[DFT-r2SCAN] LiBa2TcO6 in Fm-3m, cubic: calculated E_g^dir = 1.47 eV
[DFT-HSE06] BiPaCl8 in Pnma, orthorhombic: calculated E_g^dir = 3.62 eV
[r2SCAN+rVV10] ScSnSbS5 in P21/m, monoclinic: calculated E_g^dir = 1.24 eV
[DFT-r2SCAN] VPO5 in C2/m: calculated E_g^dir = 1.70 eV